DFT results

| crystal | space group | measured | functional | result |
|---|---|---|---|---|
| trigonal TlInTe | P-3m1, no. 164 | - | r2SCAN+rVV10 | density 7.64 g cm⁻³; cohesive energy (E$_{coh}$) 2.79 eV per atom; DOS at the Fermi level 0.22 per eV per atom |
| triclinic HfTe$_4$Cl$_6$ | P-1, no. 2 | - | r2SCAN+D4 | density 4.35 g cm⁻³; E$_{hull}$ (compound itself excluded from the hull) 4 meV atom⁻¹ |
| hexagonal CsTaS$_3$ | P6$_3$mc, no. 186 | - | DFT-r2SCAN | density 4.73 g cm⁻³; E$_{hull}$ (compound itself excluded from the hull) 23 meV atom⁻¹; cohesive energy (E$_{coh}$) 4.86 eV per atom |
| orthorhombic W$_2$CrNiB$_3$ | Cmcm, no. 63 | - | r2SCAN+rVV10 | density 12.54 g cm⁻³; E$_{hull}$ (compound itself excluded from the hull) 46 meV atom⁻¹; cohesive energy (E$_{coh}$) 6.75 eV per atom; DOS at the Fermi level 0.40 per eV per atom |
| BeAuScSe3 | P-3m1 | - | DFT-r2SCAN | density 5.99 g cm⁻³; E$_{hull}$ (compound itself excluded from the hull) 57 meV atom⁻¹; cohesive energy (E$_{coh}$) 4.24 eV per atom |
| rhombohedral NaTaO$_3$ (sodium tantalum oxide) | R3c, no. 161 | NaTaO3 (perovskite type, Pnma): density = 7.119 g/cm³ (X-ray cell volume) | DFT-r2SCAN | density 7.07 g cm⁻³; E$_{hull}$ (compound itself excluded from the hull) -54 meV atom⁻¹; cohesive energy (E$_{coh}$) 6.41 eV per atom |
| Ti2CClF | P3m1 | - | r2SCAN+rVV10 | density 4.06 g cm⁻³; E$_{hull}$ (compound itself excluded from the hull) 25 meV atom⁻¹; cohesive energy (E$_{coh}$) 5.97 eV per atom; DOS at the Fermi level 0.38 per eV per atom |
| tetragonal Ca$_5$TlGe$_2$ | I4/mcm, no. 140 | - | DFT-PBE | density 3.86 g cm⁻³; E$_{hull}$ (compound itself excluded from the hull) 24 meV atom⁻¹; cohesive energy (E$_{coh}$) 2.93 eV per atom; DOS at the Fermi level 0.73 per eV per atom |